Computed values

Formula & Space group & Case & Method & Remark & Result & measured \\
\hline
W3Ni2 & No. 123 & - & SevenNet-0 (machine-learned potential) & - & V/N 14.0 Å³/atom & - \\
Sc5Ga2N7 & No. 12 & - & MACE-MPA-0 (machine-learned potential) & - & VRH shear modulus G 117.6 GPa; E_VRH 294.4 GPa; ν_VRH 0.251; isotropic aggregate VP 8.412 km/s; polycrystalline transverse sound velocity 4.850 km/s; Debye temperature ΘD from the average sound velocity 721.7 K & - \\
CaTaNb2O6 & No. 38 & fixed SrTaNb2O6 cell & LDA & - & DOS near EF (about ±0.2 eV) 0.301 states/eV per atom & - \\
Pb2Pd3Ge & R-3m & - & SevenNet-0 (machine-learned potential) & - & elastic tensor component C44 5.85 GPa; ν_VRH 0.428; isotropic aggregate VP 3.045 km/s; polycrystalline transverse sound velocity 1.082 km/s; Debye temperature ΘD from the average sound velocity 135.5 K & - \\
bcc iron & No. 229 & - & LDA & - & DOS near EF (about ±0.2 eV) 0.904 states/eV per atom; average electron speed at the Fermi level 4.212 10⁵ m/s; spin polarization near EF 45.49 %; maximum local spin moment 2.202 Bohr magnetons & ordered moment = 2.2 μB (for Fe, polarized neutron diffraction) \\
Ti3MoSi3Ge & Pmm2 & - & LDA & - & DOS near EF (about ±0.2 eV) 0.631 states/eV per atom & - \\
YInGeSiO7 & No. 1 & (001) in-plane biaxial strain of +1% & PBE & - & maximum first-shell bond length around germanium 1.773 Å; strain along the (001) plane normal -0.915 % & - \\
NbWS4 & - & isolated sheet & LDA & - & DOS near EF (about ±0.2 eV) 0.454 states/eV per atom & - \\
CdHgS2 & No. 160 & uniaxially strained by +1% along [11-20], zero transverse strain & Stillinger-Weber (force field) & - & strain energy Es 0.879 meV/atom; σ (uniaxial, tension positive) 1.104 GPa & - \\
Bi2Se3 & Pnma & at 3 GPa & LDA & doubtful & hole effective mass mh* harmonically averaged over directions 0.336 mₑ & Bi2Se3 (R-3m) at ambient pressure: hole mass = 0.12 m_e \\
Pb2BiTaO6 & No. 25 & - & HSE06@PBE & - & calculated minimum vertical band gap 2.640 eV & - \\
Zr2N2O & No. 139 & - & PBE & doubtful & CBM effective mass 0.34 mₑ & - \\